First-principles data

| formula | symmetry | theory | CBM effective mass [m0] |
|---|---|---|---|
| C9H16BNS | Cc | r²SCAN+rVV10 | 5.40 |